First-principles data

amorphous gallium zinc oxide (2:1 Ga:Zn) with one O replaced by N, charge +1, as N bonded to an O, with O bonded to Ga at 1.92 Å, Ga at 2.01 Å, and N bonded to Ga at 1.91 Å, Ga at 1.92 Å
functional: DFT (r2SCAN)
remark: a learned potential made the glass
interatomic distance of the O–N bond: 1.517 Å
highest harmonic vibrational frequency of the defect atoms (host fixed): 798 1/cm
QTAIM charge of that O atom: -0.93 e
QTAIM charge of that N atom: -0.86 e